Q: What does LDA give for S substituting for P (site 2 of 2) in In6NP4As [R3] (1 in 8) (remark: doubtful: it includes the strain energy of another functional's geometry)?
A: The substitution energy is -0.48 eV.

Q: What does TM give for neutral interstitial Mg in AsCaMg2Sb [P3m1] (45-atom cell, chemical potentials of the pure elements) (remark: doubtful: it includes the strain energy of another functional's geometry)?
A: The defect formation energy is 1.40 eV.

Task: estimate the GGA-PBEsol result for L12 GaPu3 (311) (d_slab = 8.0 Å) (remark: not the ground state).
Answer: mean distance to the nearest neighbour 2.998 Å, distance between the film's outermost nuclei 6.674 Å and shortest distance between two atoms 2.970 Å

Q: What does GGA-PBEsol give for a neutral H vacancy in BeAcGeH [P3m1] (36-atom cell)?
A: The net spin moment of the cell is 0.923 μB and the largest spin moment on one atom is 0.052 μB.

Task: estimate the GGA-PBEsol result for Si replacing Pt in L12-ordered Fe3Pt (substitution level 1/8).
Answer: lattice constant a 3.650 Å, mean distance from the doped site to its 12 nearest neighbours 2.528 Å and change in volume per atom -1.853 %

Task: estimate the GGA-PBEsol result for the (110) surface plane of manganese iron arsenide MnFeAs [F-43m] (d_slab = 5.7 Å) (remark: doubtful).
Answer: mean distance to the nearest neighbour 2.277 Å, distance between the film's outermost nuclei 3.983 Å and shortest distance between two atoms 2.167 Å

Q: What does r²SCAN give for Ru substituting for Ta in K3HfTa2O9 [P-3m1] (1 in 6)?
A: The density of states within about 0.4 eV of the Fermi level is 0.274 states/eV per atom.

Q: What does HSE give for the (010) surface plane of yttrium tungsten nitride YWN3 [Pmc21] (d_slab = 11.8 Å)?
A: The mean distance to the nearest neighbour is 1.934 Å, the distance between the film's outermost nuclei is 10.37 Å and the shortest distance between two atoms is 1.792 Å.